Calculated properties

DFT-r2SCAN gives Y2Ag2Sn (P4/mbm) an electrons per atom (filled shells, Y 4d) of 2.1, a band centre from the Fermi level (filled shells, Y 4d) of -2.15 eV, an electrons per atom (filled shells, Ag 4d) of 9.7, a band centre from the Fermi level (filled shells, Ag 4d) of -5.53 eV, an electrons per atom (filled shells, Sn 5s) of 1.5 and a band centre from the Fermi level (filled shells, Sn 5s) of -7.54 eV. r2SCAN+U gives orthorhombic CrCm$_{2}$SbO$_{7}$ (Imma) an electrons per atom (filled shells, Sb 5s) of 0.7, a band centre from the valence band top (filled shells, Sb 5s) of -9.61 eV, an electrons per atom (filled shells, Sb 5p) of 1.1, a band centre from the valence band top (filled shells, Sb 5p) of -6.42 eV, an electrons per atom (filled shells, O 2p) of 4.9 and a band centre from the valence band top (filled shells, O 2p) of -4.01 eV. DFT-r2SCAN gives tetragonal LaNiGa$_{3}$ (I$\bar{4}$m2) an electrons per atom (filled shells, La 5d) of 2.2, a band centre from the Fermi level (filled shells, La 5d) of -2.27 eV, an electrons per atom (filled shells, La 4f) of 0.2, a band centre from the Fermi level (filled shells, La 4f) of -1.62 eV, an electrons per atom (filled shells, Ni 3d) of 8.9 and a band centre from the Fermi level (filled shells, Ni 3d) of -1.42 eV. DFT-r2SCAN gives Ho3(SeO3)4F (P63mc) an electrons per atom (filled shells, F 2p) of 5.6 and a band centre from the valence band top (filled shells, F 2p) of -3.87 eV. r2SCAN+rVV10 gives AlPS4 (P-42c) an electrons per atom (filled shells, Al 3p) of 1.6, an electrons per atom (filled shells, P 3p) of 2.8, an electrons per atom (filled shells, S 3p) of 4.5 and a band centre from the valence band top (filled shells, S 3p) of -2.49 eV. DFT-r2SCAN predicts that ScTiSnN (P63mc) has an electrons per atom (filled shells, Sc 3d) of 1.8, a band centre from the Fermi level (filled shells, Sc 3d) of -2.89 eV, an electrons per atom (filled shells, Ti 3d) of 2.7, a band centre from the Fermi level (filled shells, Ti 3d) of -2.58 eV, an electrons per atom (filled shells, Sn 5s) of 1.5 and a band centre from the Fermi level (filled shells, Sn 5s) of -7.85 eV. r2SCAN+rVV10 gives monoclinic BaAu$_{2}$GeSe$_{2}$S$_{2}$ (C2) an electrons per atom (filled shells, Ba 5p) of 6.0, a band centre from the valence band top (filled shells, Ba 5p) of -13.50 eV, an electrons per atom (filled shells, Au 5d) of 9.6, a band centre from the valence band top (filled shells, Au 5d) of -3.66 eV, an electrons per atom (filled shells, Ge 4s) of 1.3 and a band centre from the valence band top (filled shells, Ge 4s) of -10.63 eV. r2SCAN+rVV10 predicts that Rb2GeCl4F2 (C2/m) has an electrons per atom (filled shells, Rb 4p) of 6.0, a band centre from the valence band top (filled shells, Rb 4p) of -8.42 eV, an electrons per atom (filled shells, Ge 4s) of 0.9, a band centre from the valence band top (filled shells, Ge 4s) of -8.48 eV, an electrons per atom (filled shells, Ge 4p) of 1.0 and a band centre from the valence band top (filled shells, Ge 4p) of -4.17 eV. DFT-r2SCAN predicts that monoclinic La$_{6}$Co$_{3}$Zn (P2$_{1}$/m) has an electrons per atom (filled shells, La 5d) of 2.4, a band centre from the Fermi level (filled shells, La 5d) of -1.48 eV, an electrons per atom (filled shells, La 4f) of 0.2, a band centre from the Fermi level (filled shells, La 4f) of -1.25 eV, an electrons per atom (filled shells, Co 3d) of 7.9 and a band centre from the Fermi level (filled shells, Co 3d) of -1.71 eV. DFT-r2SCAN predicts that monoclinic La$_{3}$Au$_{8}$Sn$_{3}$ (C2/m) has an electrons per atom (filled shells, La 5d) of 2.2, a band centre from the Fermi level (filled shells, La 5d) of -2.80 eV, an electrons per atom (filled shells, La 4f) of 0.2, a band centre from the Fermi level (filled shells, La 4f) of -2.19 eV, an electrons per atom (filled shells, Au 5d) of 9.6 and a band centre from the Fermi level (filled shells, Au 5d) of -4.76 eV. DFT-r2SCAN gives monoclinic Sr$_{2}$HgNpO$_{6}$ (C2/m) an electrons per atom (filled shells, Hg 5d) of 9.9, a band centre from the valence band top (filled shells, Hg 5d) of -5.66 eV, an electrons per atom (filled shells, Np 6d) of 1.7, a band centre from the valence band top (filled shells, Np 6d) of -3.67 eV, an electrons per atom (filled shells, Np 5f) of 3.6 and a band centre from the valence band top (filled shells, Np 5f) of -1.70 eV. r2SCAN+rVV10 gives monoclinic C$_{14}$H$_{10}$F$_{2}$N$_{2}$ (P2$_{1}$/c) an electrons per atom (filled shells, F 2p) of 5.2 and a band centre from the valence band top (filled shells, F 2p) of -6.54 eV. DFT-r2SCAN gives La3Ni2In7 (Cmmm) an electrons per atom (filled shells, In 5s) of 1.1, a band centre from the Fermi level (filled shells, In 5s) of -5.42 eV, an electrons per atom (filled shells, In 5p) of 2.0 and a band centre from the Fermi level (filled shells, In 5p) of -2.26 eV. r2SCAN+rVV10 predicts that monoclinic C$_{8}$H$_{8}$F$_{6}$N$_{2}$O$_{4}$S$_{2}$ (Cc) has an electrons per atom (filled shells, C 2p) of 2.5, a band centre from the valence band top (filled shells, C 2p) of -5.31 eV, an electrons per atom (filled shells, H 1s) of 0.6, a band centre from the valence band top (filled shells, H 1s) of -5.63 eV, an electrons per atom (filled shells, O 2p) of 4.8 and a band centre from the valence band top (filled shells, O 2p) of -3.16 eV. DFT-r2SCAN predicts that hexagonal LaPtCu$_{4}$ (P$\bar{6}$m2) has an electrons per atom (filled shells, Cu 3d) of 9.7 and a band centre from the Fermi level (filled shells, Cu 3d) of -3.10 eV. r2SCAN+rVV10 gives monoclinic Ba$_{3}$Bi$_{2}$Sb$_{4}$ (C2/m) an electrons per atom (filled shells, Ba 5p) of 6.0, a band centre from the Fermi level (filled shells, Ba 5p) of -14.21 eV, an electrons per atom (filled shells, Bi 6s) of 1.9, a band centre from the Fermi level (filled shells, Bi 6s) of -10.97 eV, an electrons per atom (filled shells, Bi 6p) of 3.7 and a band centre from the Fermi level (filled shells, Bi 6p) of -2.55 eV. DFT-r2SCAN predicts that tetragonal Zr$_{3}$Ni$_{4}$Bi$_{4}$ (I$\bar{4}$2m) has an electrons per atom (filled shells, Bi 6p) of 3.7 and a band centre from the valence band top (filled shells, Bi 6p) of -2.95 eV. r2SCAN+rVV10 predicts that orthorhombic SrInI$_{3}$ (Cmcm) has an electrons per atom (filled shells, In 5s) of 2.0, a band centre from the valence band top (filled shells, In 5s) of -2.52 eV, an electrons per atom (filled shells, In 5p) of 0.9, an electrons per atom (filled shells, I 5p) of 5.6 and a band centre from the valence band top (filled shells, I 5p) of -1.71 eV. DFT-r2SCAN gives TiVCo (Cmcm) an electrons per atom (filled shells, Ti 3d) of 3.0, a band centre from the Fermi level (filled shells, Ti 3d) of -2.06 eV, an electrons per atom (filled shells, V 3d) of 4.0, a band centre from the Fermi level (filled shells, V 3d) of -1.62 eV, an electrons per atom (filled shells, Co 3d) of 7.8 and a band centre from the Fermi level (filled shells, Co 3d) of -2.60 eV. r2SCAN+rVV10 gives CaZnBi2 (P4/nmm) an electrons per atom (filled shells, Zn 3d) of 10, a band centre from the Fermi level (filled shells, Zn 3d) of -7.86 eV, an electrons per atom (filled shells, Bi 6s) of 1.9, a band centre from the Fermi level (filled shells, Bi 6s) of -11.06 eV, an electrons per atom (filled shells, Bi 6p) of 4.1 and a band centre from the Fermi level (filled shells, Bi 6p) of -2.65 eV. DFT-r2SCAN predicts that monoclinic Mo$_{2}$Be$_{3}$B$_{2}$ (C2/m) has an electrons per atom (filled shells, Mo 4d) of 5.2, a band centre from the Fermi level (filled shells, Mo 4d) of -3.28 eV, an electrons per atom (filled shells, B 2p) of 2.4 and a band centre from the Fermi level (filled shells, B 2p) of -4.80 eV. DFT-r2SCAN gives monoclinic LiTlMoO$_{4}$ (Cm) an electrons per atom (filled shells, Tl 6s) of 1.9, a band centre from the valence band top (filled shells, Tl 6s) of -2.33 eV, an electrons per atom (filled shells, Tl 6p) of 0.5, a band centre from the valence band top (filled shells, Tl 6p) of -2.36 eV, an electrons per atom (filled shells, Mo 4d) of 3.4 and a band centre from the valence band top (filled shells, Mo 4d) of -3.77 eV. r2SCAN+rVV10 predicts that triclinic C$_{26}$H$_{14}$Cl$_{2}$N$_{2}$O$_{4}$ (P$\bar{1}$) has an electrons per atom (filled shells, C 2p) of 2.5, a band centre from the valence band top (filled shells, C 2p) of -5.78 eV, an electrons per atom (filled shells, H 1s) of 0.6, a band centre from the valence band top (filled shells, H 1s) of -7.22 eV, an electrons per atom (filled shells, O 2p) of 4.6 and a band centre from the valence band top (filled shells, O 2p) of -3.83 eV. r2SCAN+U predicts that SrCa7Mn7TiO23 (P1) has an electrons per atom (filled shells, Mn 3d) of 4.8, a band centre from the Fermi level (filled shells, Mn 3d) of -4.73 eV, an electrons per atom (filled shells, Ti 3d) of 2.0, a band centre from the Fermi level (filled shells, Ti 3d) of -4.54 eV, an electrons per atom (filled shells, O 2p) of 5.1 and a band centre from the Fermi level (filled shells, O 2p) of -3.43 eV. r2SCAN+rVV10 gives rhombohedral CsAg$_{2}$InBr$_{6}$ (R3) an electrons per atom (filled shells, In 5p) of 1.5, an electrons per atom (filled shells, Br 4p) of 5.5 and a band centre from the valence band top (filled shells, Br 4p) of -2.41 eV. r2SCAN+U predicts that orthorhombic Sr$_{3}$LaMnCrO$_{8}$ (Amm2) has an electrons per atom (filled shells, La 5d) of 1.2, a band centre from the valence band top (filled shells, La 5d) of -3.14 eV, an electrons per atom (filled shells, La 4f) of 0.2, a band centre from the valence band top (filled shells, La 4f) of -2.33 eV, an electrons per atom (filled shells, Mn 3d) of 4.8 and a band centre from the valence band top (filled shells, Mn 3d) of -4.69 eV. DFT-r2SCAN predicts that orthorhombic SrIn$_{4}$Ge$_{2}$ (Cmmm) has an electrons per atom (filled shells, In 5s) of 1.3, a band centre from the Fermi level (filled shells, In 5s) of -4.66 eV, an electrons per atom (filled shells, In 5p) of 1.8, a band centre from the Fermi level (filled shells, In 5p) of -3.73 eV, an electrons per atom (filled shells, Ge 4s) of 1.5 and a band centre from the Fermi level (filled shells, Ge 4s) of -8.20 eV. r2SCAN+rVV10 gives orthorhombic Ba$_{5}$P$_{9}$ (Fdd2) an electrons per atom (filled shells, Ba 5p) of 6.0, a band centre from the Fermi level (filled shells, Ba 5p) of -13.70 eV, an electrons per atom (filled shells, P 3p) of 4.0 and a band centre from the Fermi level (filled shells, P 3p) of -3.37 eV. DFT-r2SCAN gives tetragonal ordered LaNi$_{2}$Ge$_{1.5}$Si$_{0.5}$ (P$\bar{4}$m2) an electrons per atom (filled shells, Ge 4s) of 1.4, a band centre from the Fermi level (filled shells, Ge 4s) of -8.90 eV, an electrons per atom (filled shells, Ge 4p) of 3.0, a band centre from the Fermi level (filled shells, Ge 4p) of -3.13 eV, an electrons per atom (filled shells, Si 3p) of 2.9 and a band centre from the Fermi level (filled shells, Si 3p) of -3.40 eV. DFT-r2SCAN gives orthorhombic ordered Cu$_{2}$Sn$_{0.5}$Ge$_{0.5}$ (Cmcm) an electrons per atom (filled shells, Cu 3d) of 9.7, a band centre from the Fermi level (filled shells, Cu 3d) of -3.47 eV, an electrons per atom (filled shells, Sn 5s) of 1.6, a band centre from the Fermi level (filled shells, Sn 5s) of -7.49 eV, an electrons per atom (filled shells, Sn 5p) of 2.9 and a band centre from the Fermi level (filled shells, Sn 5p) of -3.69 eV. DFT-r2SCAN predicts that Y2Cu4Ge3Si (P-4m2) has an electrons per atom (filled shells, Y 4d) of 2.2, a band centre from the Fermi level (filled shells, Y 4d) of -2.82 eV, an electrons per atom (filled shells, Cu 3d) of 9.7, a band centre from the Fermi level (filled shells, Cu 3d) of -3.78 eV, an electrons per atom (filled shells, Ge 4s) of 1.4 and a band centre from the Fermi level (filled shells, Ge 4s) of -9.14 eV. DFT-r2SCAN gives trigonal Ti$_{10}$CuSn$_{6}$ (P$\bar{3}$1m) an electrons per atom (filled shells, Sn 5p) of 3.2 and a band centre from the Fermi level (filled shells, Sn 5p) of -2.90 eV.